Relaxed structures from a DFT study of P on Si's site next to a vacancy of Si in SiC (F-43m); 3C polytype

They can include metastable forms, forms that only their symmetry keeps from distorting, and reference structures, such as a clean host or a free molecule. Many lattices were held, and may come from another functional. Learned potentials proposed many of the starting structures, and made any amorphous part.

A supercell with the defect (108 C, 1 P and 106 Si atoms, net moment 3 μB), relaxed in HSE06:
215
Lattice="0 13.0701 0 -13.0701 0 0 0 0 13.0701" pbc="T T T"
Si -4.353 0 0
Si -2.178 2.175 0.012
Si -4.359 4.359 0
Si -0.002 4.354 0.002
Si -10.893 6.536 -0.001
Si -6.536 6.535 -0.001
Si -2.176 6.536 -0.001
Si -8.712 8.711 0.001
Si -4.359 8.709 -0.001
Si -6.532 10.889 0.002
Si -8.716 13.053 0.002
C -7.634 1.089 1.078
C -3.273 1.093 1.094
C -9.794 3.264 1.074
C -5.45 3.268 1.088
C -1.093 3.27 1.093
C -11.98 5.444 1.087
C -7.625 5.446 1.087
C -3.268 5.448 1.089
C -9.802 7.624 1.088
C -5.449 7.621 1.088
C -1.087 7.628 1.086
C -11.977 9.816 1.077
C -7.623 9.801 1.09
C -3.277 9.793 1.085
C -9.799 11.979 1.092
C -5.445 11.981 1.088
C -11.878 1.187 1.194
C -1.205 11.87 1.204
Si -2.182 0.011 2.182
Si -8.719 2.176 2.176
Si -4.359 2.18 2.179
Si -0.012 2.175 2.178
Si -10.894 4.349 2.173
Si -6.537 4.357 2.178
Si -2.179 4.358 2.179
Si -8.715 6.534 2.177
Si -4.357 6.535 2.178
Si 0 6.536 2.176
Si -10.891 8.72 2.171
Si -6.534 8.712 2.179
Si -2.178 8.716 2.177
Si -13.062 10.893 2.178
Si -8.712 10.889 2.179
Si -4.354 10.891 2.178
Si -10.892 13.061 2.18
Si -6.537 13.068 2.175
C -9.793 1.086 3.277
C -5.451 1.09 3.267
C -1.094 1.093 3.273
C -11.983 3.274 3.275
C -7.626 3.267 3.265
C -3.269 3.269 3.269
C -9.803 5.443 3.264
C -5.447 5.446 3.267
C -1.089 5.448 3.268
C -11.979 7.626 3.264
C -7.625 7.624 3.267
C -3.268 7.624 3.268
C -9.802 9.802 3.267
C -5.446 9.802 3.268
C -1.086 9.793 3.277
C -11.977 11.977 3.271
C -7.623 11.98 3.268
C -3.28 11.983 3.279
Si -8.709 -0.001 4.359
Si -4.362 0.001 4.362
Si 0 0 4.352
Si -10.892 2.178 4.353
Si -6.536 2.179 4.356
Si -2.179 2.18 4.359
Si -8.714 4.356 4.354
Si -4.358 4.358 4.357
Si 0 4.359 4.359
Si -10.891 6.535 4.355
Si -6.535 6.535 4.357
Si -2.179 6.535 4.357
Si -8.714 8.713 4.356
Si -4.356 8.713 4.356
Si 0.001 8.709 4.359
Si -10.891 10.891 4.356
Si -6.535 10.891 4.357
Si -2.179 10.891 4.354
C -11.98 1.089 5.445
C -7.622 1.089 5.448
C -9.802 3.268 5.445
C -5.446 3.268 5.446
C -1.089 3.268 5.45
C -7.625 5.446 5.445
C -3.267 5.446 5.447
C -9.802 7.626 5.448
C -5.446 7.624 5.446
C -1.089 7.621 5.449
C -11.979 9.801 5.448
C -7.626 9.803 5.447
C -3.268 9.802 5.446
C -9.801 11.98 5.447
C -1.088 11.981 5.445
C -3.267 1.09 5.451
C -11.979 5.446 5.45
C -5.452 11.98 5.451
Si -10.892 0 6.53
Si -6.537 0.002 6.537
Si -13.068 2.176 6.535
Si -8.71 2.182 6.53
Si -4.356 2.179 6.536
Si -10.889 4.354 6.536
Si -6.534 4.359 6.534
Si -2.178 4.357 6.537
Si -8.713 6.536 6.535
Si -4.357 6.535 6.535
Si 0.001 6.535 6.536
Si -10.893 8.715 6.538
Si -6.535 8.713 6.535
Si -2.179 8.712 6.534
Si -8.715 10.892 6.535
Si -4.357 10.891 6.535
Si -0.002 10.889 6.531
Si -2.175 13.068 6.537
C -9.799 1.09 7.619
C -5.448 1.089 7.622
C -1.078 1.089 7.634
C -11.978 3.258 7.633
C -7.624 3.269 7.623
C -3.265 3.267 7.626
C -9.802 5.446 7.625
C -5.445 5.446 7.625
C -1.087 5.446 7.624
C -11.98 7.623 7.624
C -7.626 7.626 7.626
C -3.267 7.624 7.625
C -9.802 9.812 7.634
C -5.448 9.803 7.626
C -1.09 9.801 7.622
C -11.98 11.981 7.623
C -7.63 11.981 7.63
C -3.268 11.979 7.623
Si -8.706 0.016 8.706
Si -4.359 -0.001 8.709
Si -10.874 2.177 8.711
Si -6.53 2.182 8.71
Si -2.177 2.176 8.718
Si -13.067 4.359 8.713
Si -8.71 4.361 8.71
Si -4.354 4.356 8.714
Si -10.891 6.536 8.714
Si -6.535 6.536 8.713
Si -2.177 6.534 8.714
Si -8.716 8.714 8.716
Si -4.356 8.713 8.714
Si -0.001 8.711 8.712
Si -10.907 10.891 8.716
Si -6.535 10.892 8.714
Si -2.179 10.889 8.712
Si -0.002 13.053 8.715
C -11.936 1.048 9.837
C -7.62 1.091 9.799
C -3.277 1.086 9.793
C -9.801 3.268 9.801
C -5.445 3.268 9.802
C -1.074 3.264 9.794
C -11.979 5.447 9.802
C -7.625 5.446 9.802
C -3.264 5.443 9.803
C -9.803 7.626 9.803
C -5.448 7.626 9.802
C -1.088 7.624 9.802
C -11.985 9.799 9.798
C -7.634 9.812 9.802
C -3.267 9.802 9.802
C -9.825 12.026 9.825
C -5.447 11.98 9.801
C -1.092 11.978 9.798
Si -6.53 0 10.892
Si -13.062 2.17 10.912
Si -8.712 2.177 10.874
Si -4.353 2.178 10.892
Si -2.173 4.349 10.894
Si -10.892 4.36 10.892
Si -6.537 4.354 10.889
Si -8.714 6.536 10.891
Si -4.355 6.535 10.891
Si 0.001 6.536 10.893
Si -10.893 8.717 10.893
Si -6.538 8.715 10.893
Si -2.171 8.72 10.891
Si -13.063 10.92 10.895
Si -8.716 10.891 10.907
Si -4.357 10.89 10.891
P -10.904 13.056 10.904
Si -2.18 13.061 10.892
C -9.838 1.048 11.936
C -1.194 1.187 11.878
C -11.869 11.963 11.869
C -5.445 1.089 11.98
C -11.977 3.268 11.977
C -7.633 3.258 11.978
C -3.275 3.274 11.983
C -9.802 5.447 11.978
C -5.45 5.446 11.979
C -1.087 5.444 11.98
C -11.98 7.626 11.98
C -7.624 7.623 11.98
C -3.264 7.627 11.978
C -9.798 9.799 11.985
C -5.448 9.801 11.978
C -1.077 9.816 11.976
C -7.623 11.981 11.98
C -3.271 11.977 11.977
Si -10.912 2.17 13.062
Si -6.535 2.176 13.068
Si -8.713 4.358 13.067
Si -13.068 8.721 13.068
Si -10.896 10.92 13.062
Si -2.178 10.893 13.062

A supercell with the defect (108 C, 1 P and 106 Si atoms, net moment 1 μB), relaxed in HSE06:
215
Lattice="0 13.0701 0 -13.0701 0 0 0 0 13.0701" pbc="T T T"
Si -4.354 0 0
Si -2.185 2.18 0.015
Si -4.361 4.361 0
Si -0.002 4.353 0.002
Si -6.536 6.535 -0.001
Si -2.176 6.537 -0.001
Si -6.533 10.889 0.001
Si -8.717 13.053 0
C -7.634 1.088 1.078
C -3.276 1.093 1.095
C -9.796 3.262 1.074
C -5.451 3.269 1.088
C -1.093 3.269 1.093
C -11.981 5.443 1.087
C -7.625 5.446 1.086
C -3.268 5.448 1.089
C -9.803 7.624 1.087
C -5.449 7.621 1.088
C -1.086 7.628 1.086
C -11.977 9.82 1.074
C -7.623 9.8 1.089
C -3.277 9.794 1.087
C -9.798 11.978 1.09
C -5.446 11.981 1.088
C -11.872 1.195 1.209
C -1.222 11.866 1.221
Si -2.194 0.017 2.193
Si -8.717 2.175 2.176
Si -4.363 2.182 2.181
Si -0.016 2.18 2.185
Si -10.893 4.35 2.173
Si -6.538 4.358 2.177
Si -2.18 4.36 2.18
Si -8.715 6.535 2.176
Si -4.357 6.536 2.178
Si 0.001 6.537 2.176
Si -10.891 8.723 2.167
Si -6.535 8.712 2.178
Si -2.177 8.715 2.177
Si -13.057 10.89 2.182
Si -8.713 10.889 2.176
Si -4.356 10.891 2.179
Si -10.886 13.057 2.183
Si -6.538 13.068 2.175
C -9.792 1.086 3.278
C -5.452 1.09 3.268
C -1.096 1.093 3.276
C -11.983 3.275 3.276
C -7.627 3.267 3.265
C -3.27 3.269 3.27
C -9.803 5.443 3.263
C -5.447 5.446 3.267
C -1.089 5.448 3.268
C -11.979 7.627 3.263
C -7.625 7.623 3.267
C -3.268 7.624 3.267
C -9.802 9.802 3.267
C -5.447 9.801 3.268
C -1.087 9.794 3.276
C -11.977 11.978 3.272
C -7.623 11.979 3.267
C -3.283 11.982 3.283
Si -4.365 0.001 4.365
Si 0 0 4.354
Si -10.891 2.177 4.354
Si -6.537 2.18 4.356
Si -2.181 2.182 4.362
Si -8.715 4.357 4.354
Si -4.358 4.359 4.358
Si 0 4.361 4.361
Si -10.891 6.536 4.354
Si -6.536 6.536 4.356
Si -2.179 6.536 4.357
Si -13.069 8.709 4.36
Si -8.714 8.713 4.355
Si -4.356 8.713 4.356
Si -10.89 10.89 4.358
Si -6.535 10.89 4.357
Si -2.179 10.891 4.356
Si -8.708 13.069 4.36
C -11.98 1.088 5.445
C -7.622 1.089 5.448
C -9.802 3.268 5.445
C -5.447 3.268 5.446
C -11.98 5.446 5.45
C -7.625 5.446 5.445
C -3.267 5.446 5.447
C -9.802 7.625 5.447
C -5.447 7.623 5.446
C -1.088 7.621 5.448
C -11.979 9.801 5.447
C -7.625 9.802 5.447
C -3.268 9.801 5.447
C -9.801 11.979 5.447
C -1.088 11.981 5.446
C -3.268 1.09 5.452
C -1.088 3.269 5.451
C -5.452 11.98 5.452
Si -10.891 -0.001 6.531
Si -6.537 0.001 6.537
Si -13.068 2.176 6.536
Si -8.71 2.182 6.53
Si -4.357 2.18 6.537
Si -10.889 4.354 6.537
Si -6.534 4.358 6.534
Si -2.178 4.358 6.538
Si -8.713 6.536 6.534
Si -4.356 6.536 6.535
Si 0.001 6.535 6.536
Si -10.892 8.715 6.538
Si -6.535 8.713 6.535
Si -2.178 8.712 6.534
Si -8.713 10.892 6.535
Si -4.357 10.89 6.535
Si -0.001 10.889 6.532
Si -2.175 13.068 6.538
C -9.799 1.09 7.618
C -5.449 1.089 7.622
C -1.078 1.088 7.633
C -11.978 3.257 7.633
C -7.623 3.268 7.623
C -3.265 3.267 7.627
C -9.802 5.445 7.625
C -5.445 5.446 7.625
C -1.086 5.446 7.625
C -11.98 7.622 7.623
C -7.625 7.625 7.625
C -3.267 7.623 7.625
C -9.801 9.811 7.632
C -5.447 9.802 7.625
C -1.089 9.8 7.622
C -11.98 11.98 7.623
C -7.628 11.98 7.628
C -3.267 11.979 7.623
Si -8.705 0.013 8.705
Si -10.874 2.173 8.713
Si -6.53 2.182 8.71
Si -2.176 2.175 8.717
Si -13.066 4.358 8.713
Si -8.71 4.36 8.71
Si -4.354 4.357 8.714
Si -10.891 6.536 8.714
Si -6.535 6.535 8.713
Si -2.176 6.535 8.715
Si -13.068 8.712 8.712
Si -8.715 8.714 8.715
Si -4.356 8.713 8.713
Si -10.904 10.891 8.717
Si -6.536 10.892 8.713
Si -2.177 10.889 8.712
Si -4.36 13.068 8.708
Si -0.001 13.053 8.716
C -11.935 1.045 9.836
C -7.619 1.09 9.798
C -3.278 1.086 9.792
C -9.801 3.267 9.801
C -5.445 3.268 9.802
C -1.074 3.262 9.796
C -11.979 5.446 9.802
C -7.625 5.445 9.802
C -3.263 5.443 9.803
C -9.803 7.625 9.802
C -5.447 7.625 9.802
C -1.087 7.624 9.803
C -11.986 9.797 9.796
C -7.633 9.811 9.801
C -3.267 9.802 9.802
C -9.82 12.028 9.819
C -5.448 11.979 9.8
C -1.091 11.978 9.798
Si -6.531 -0.001 10.891
Si -13.057 2.167 10.906
Si -8.713 2.174 10.874
Si -4.354 2.177 10.891
Si -2.173 4.35 10.893
Si -10.891 4.359 10.891
Si -6.537 4.354 10.889
Si -13.068 6.537 10.893
Si -8.714 6.536 10.89
Si -4.354 6.536 10.891
Si -10.892 8.719 10.892
Si -6.539 8.715 10.892
Si -2.168 8.723 10.891
Si -13.045 10.931 10.901
Si -8.718 10.891 10.904
Si -4.358 10.889 10.89
P -10.911 13.037 10.911
Si -2.183 13.056 10.885
C -9.837 1.045 11.935
C -1.209 1.195 11.872
C -11.877 11.979 11.876
C -5.445 1.088 11.98
C -11.978 3.265 11.978
C -7.633 3.257 11.977
C -3.276 3.275 11.983
C -9.803 5.446 11.979
C -5.45 5.446 11.979
C -1.087 5.443 11.981
C -11.981 7.627 11.98
C -7.623 7.622 11.98
C -3.263 7.627 11.979
C -9.796 9.798 11.986
C -5.448 9.801 11.979
C -1.074 9.82 11.977
C -7.623 11.98 11.98
C -3.272 11.978 11.977
Si -10.901 10.931 13.045
Si -10.907 2.167 13.058
Si -6.536 2.176 13.068
Si -8.713 4.358 13.066
Si -10.893 6.537 13.068
Si -13.067 8.725 13.067
Si -8.713 8.712 13.068
Si -4.36 8.709 13.068
Si -2.182 10.89 13.056
